Calculated properties

| crystal | case | functional | remark | result |
|---|---|---|---|---|
| gas-phase reaction TiCl2(NMe2)2 → TiCl2(NMe2) + NMe2 | - | a collision-limit estimate on CCSD(T)//PBE0-D3(BJ) | not checked against measurements | log₁₀ of the upper-bound high-pressure-limit rate coefficient in s⁻¹ at 200 °C -17.0; log₁₀ of the upper-bound high-pressure-limit rate coefficient in s⁻¹ at 300 °C -10.7; log₁₀ of the upper-bound high-pressure-limit rate coefficient in s⁻¹ at 400 °C -6.2 |
| NH$_2$ adsorbed on bare TiSi$_2$(001), Strukturbericht type C54 | coverage 0.64 per nm², intact | rev-vdW-DF2 | the thin slab distorts; the surface is metastable, as it has a lower form | shortest bond from adsorbate N to surface Ti 2.25 Å |
| amorphous InGaZnO4 | O atom (bonded to 2 In and 2 Zn; 2.99 Å from the defect) at interstitial H (charge +1; as a hydroxyl; nearest metals Ga at 2.3 Å, Zn at 2.4 Å, Zn at 2.6 Å, In at 2.8 Å and In at 2.8 Å) | HSE06 on r²SCAN geometries | such values missed their lab check; a learned potential made the glass; includes a lasting rearrangement of the glass | ¹⁷O C_Q 1.16 MHz |
| a-HfO$_2$ slab with 6.7 surface OH per nm² | reaction pyrrole → NC4H4* + H* (by N-H scission), 1.19 nm² cell | HSE06-D3(BJ)//r²SCAN+rVV10 | not checked against measurements; one patch of a glass that a learned potential made | adsorbed-product state energy with respect to the isolated reactants (with annealing of the surface) -0.70 eV |